First-principles data

With B3LYP-D4/C-PCM, we obtain for the second transition state in the aqueous cleavage of the Ta-N bond of TaO(OH)2-NHTaO(OH)2 (a cluster model of the oxidised surface of a nitride of Ta) by HO2⁻ (keeping its O-O bond) (3 further explicit waters, etchant at 1 mol/L, a path on which the metal first binds the new group; at this point: H transfer) a d(Ta–N) for the bond to the leaving group of 2.253 Å and a magnitude of the imaginary wavenumber of 362 cm-1.